Simulation summary

Compound  System  Method  Remark  Result
low-cristobalite SiO2 (101) facet terminated by single silanols at 4.9/nm²  Al atom (bonded to 2 C and 2 Cl) of intact adsorbed [AlMe2Cl]2, coverage 0.61 per nm²  r2SCAN ΔSCF on r2SCAN+rVV10 geometries  its lab check passed, but had no case like this; partly dissociated, with a bond stretched by over 18%; its calibration, in a metal, may not carry over  EB(Al 2p3/2) (adsorbate-free surface E_vac = 0, calibrated to one experimental line) 79.25 eV
bare amorphous Al2O3  surface Al atom (bonded to 3 O, and to Cl of the adsorbate; 0.2 Å below the adsorbate-free surface's top heavy atom) beside intact adsorbed BCl3, coverage 0.90 per nm²  r2SCAN ΔSCF on r2SCAN+rVV10 geometries  its lab check passed, but had no case like this; one small patch, and a learned potential made the glass; its calibration, in a metal, may not carry over; at best metastable, as a reacted form is lower; a bond of the surface opens  EB(Al 2p3/2) (adsorbate-free surface E_vac = 0, calibrated to one experimental line) 79.47 eV
bare Al(111) surface  surface Al atom (bonded to 8 Al, and to Pt of the adsorbate; level with the adsorbate-free surface's top heavy atom) beside reacted Pt(MeCp)Me3 (split into C3H9Pt (on Al) and C6H7 (on Al)), coverage 0.91 per nm²  PBEsol ΔSCF on r2SCAN+rVV10 geometries  its lab check passed, but had no case like this; other products may be lower  Al 2p3/2 binding energy (referenced to the Fermi level, calibrated to one measured line) 72.86 eV; ΔEB(Al 2p3/2) relative to the substrate line 0.22 eV
clean AlN(10-10)  surface Al atom (bonded to 3 N, and to Cl of the adsorbate; level with the adsorbate-free surface's top heavy atom; Al-N 1.79 to 1.90 Å, Al-adsorbate Cl 2.26 Å; one of 2 alike) beside the adsorbed product of the step TiCl4 → TiCl3* + Cl*, coverage 1.08 per nm²  r2SCAN ΔSCF on r2SCAN+rVV10 geometries  its lab check passed, but had no case like this; its calibration, in a metal, may not carry over; the product may have lower forms  EB(Al 2p3/2) (adsorbate-free surface E_vac = 0, calibrated to one experimental line) 77.90 eV
amorphous Si3N4 terminated with 4.3 F and 4.3 NH per nm²  Al atom (bonded to 2 C and Cl, and to N of the surface) of intact adsorbed AlMe2Cl, coverage 0.86 per nm²  r2SCAN ΔSCF on r2SCAN+rVV10 geometries  its lab check passed, but had no case like this; one small patch, and a learned potential made the glass; the surface is metastable, as it has a lower form; its calibration, in a metal, may not carry over  EB(Al 2p3/2) (adsorbate-free surface E_vac = 0, calibrated to one experimental line) 77.79 eV